- a-Al2O3 (7.2 OH/nm²), trimethylaluminium adsorbed on a full inhibitor layer of (dimethylamino)trimethylsilane (bound by SiMe3(NMe2) + H* → SiC3H9* + C2H7N; 2.7 per nm²), supercell area 1.11 nm², p_gas = 10 Pa: transition-state theory on r²SCAN+rVV10 (remark: not checked against measurements; one patch of a glass that a learned potential made; the slab has a lower form; with estimated vibrations) log10(θ) at adsorption-desorption equilibrium for the intact molecule, 250 °C, reactions ignored -6.8
- the gas-phase reaction ScCl2(OMe) → ScCl2 + OMe: a collision-limit estimate on CCSD(T)//PBE0-D3(BJ) (remark: not checked against measurements) upper limit of log10 k∞ (k∞ in s⁻¹) at 200 °C -38.0, upper limit of log10 k∞ (k∞ in s⁻¹) at 300 °C -28.3, upper limit of log10 k∞ (k∞ in s⁻¹) at 400 °C -21.5
- gaseous WO2Cl⁻, singlet, anion of: chlorodioxotungsten: ωB97X-D3(BJ) harmonic vibrational frequency of mode 1 of 6 (ascending order) 113 1/cm, harmonic vibrational frequency of mode 2 of 6 (ascending order) 144 1/cm, harmonic vibrational frequency of mode 3 of 6 (ascending order) 283 1/cm, harmonic vibrational frequency of mode 4 of 6 (ascending order) 383 1/cm, harmonic vibrational frequency of mode 5 of 6 (ascending order) 951 1/cm, harmonic vibrational frequency of mode 6 of 6 (ascending order) 1019 1/cm
- cubic indium oxide, substitutional N impurity at the O site next to the H interstitial, charge +1, spin 1/2, about C1 symmetry, nucleus: H with 1 O at 0.98 Å, part of the defect, 3.83 Å from the atom with the most spin: DD-PBE0 on HSE06 geometries (remark: this charge is never the stable one) isotropic ¹H HFCC a_iso -0.53 MHz, ¹H dipolar hyperfine coupling T (A∥ = a_iso + 2T) 1.11 MHz, spin density integrated over the atom's Voronoi cell 0.000 electrons